First-principles data

| formula | symmetry | theory | mean electron mass [m_e] |
|---|---|---|---|
| TlHS | No. 36 | r2SCAN | 0.36 |
| VSbO5 | No. 11 | r2SCAN+rVV10 | 4.83 |
| TiK2TeO6 | No. 225 | r2SCAN | 0.45 |
| LiBO2 | I-42d | r2SCAN | 0.54 |
| BiSr2SbO6 | No. 14 | r2SCAN | 0.48 |
| Cd2CaTeO6 | No. 14 | r2SCAN | 0.31 |
| Ca3Sn4Te7 | R3 | r2SCAN+rVV10 | 0.35 |
| ordered Sn0.5Si0.5O2 | No. 88 | r2SCAN | 0.32 |
| In2Ca3P4 | No. 58 | r2SCAN+rVV10 | 0.41 |
| ordered Sr0.5Ca0.5O | No. 166 | r2SCAN | 0.55 |
| ordered In0.5Al0.5Te | No. 160 | r2SCAN | 0.29 |
| Pb2HgBr6 | R-3 | r2SCAN | 3.50 |